First-principles data

trigonal tellurium, (0001) surface plane, 8.0 Å film | GGA-PBEsol | workfunction: 5.0 eV; vs experiment: Te (A8, P3121): work function = 4.73 eV (thermionic)
Cs2RbI3 (I4/mmm, No. 139), (1 1 0) surface plane, 15.1 Å film | HSE06@PBE | computed energy band gap: 4.8 eV
CaHf2O5 (Cmcm, No. 63) | LDA | a-axis lattice constant: 3.909 Å | lattice constant b: 10.57 Å | unit-cell edge length c: 10.77 Å
InAlPAs (R3m, No. 160), substitutional sulfur impurity at the phosphorus site (SP) (next to 1 Al and 3 In), 1 in 8 | GGA-PBEsol | a-axis lattice constant: 4.090 Å | unit-cell edge length c: 40.07 Å | ⟨dNN⟩ (dopant site, 4-fold coordination): 2.561 Å | relative change in mean atomic volume: 0.409 %
osmium diselenide (OsSe2) (Pa-3, No. 205), (0 0 1) surface plane, 5.9 Å film | GGA-PBEsol | surface energy γ: 1.3 J/m^2
HfTiSi2 (P21/m), (010) surface, 7.4 Å film | GGA-PBEsol | surface energy γ: 2.1 J/m^2
W4S7Se (P3m1), neutral S interstitial, 48-atom cell | PBE+D3(BJ) | largest displacement magnitude among host-lattice atoms: 1.550 Å
LaCo2Ge (R-3m, No. 166), (11-20) surface plane, 4.0 Å film | GGA-PBE (remark: doubtful: it includes the strain energy of another functional's geometry) | surface energy γ: 1.4 J/m^2